First-principles data

crystal  space group  functional  result
barium copper sulfide Ba₂CuS₃  Immm  r2SCAN+rVV10  mass density 4.54 g/cm^3; decomposition energy ΔEd (compound minus competing phases) 49 meV atom⁻¹; cohesive energy Ec 4.66 eV atom⁻¹; density of states at the Fermi energy 0.11 per eV per atom
manganese indium tantalum oxide Mn₂InTaO₆  R3  r2SCAN+U  mass density 6.92 g/cm^3
Cd₂SnGeN₄  I4̄2m  r2SCAN meta-GGA  mass density 6.89 g/cm^3; decomposition energy ΔEd (compound minus competing phases) 132 meV atom⁻¹; cohesive energy Ec 3.48 eV atom⁻¹
Hf-Ti-W-Ga compound HfTiWGa₄  I4̄m2  r2SCAN meta-GGA  mass density 10.23 g/cm^3; decomposition energy ΔEd (compound minus competing phases) 66 meV atom⁻¹; cohesive energy Ec 4.70 eV atom⁻¹; density of states at the Fermi energy 0.25 per eV per atom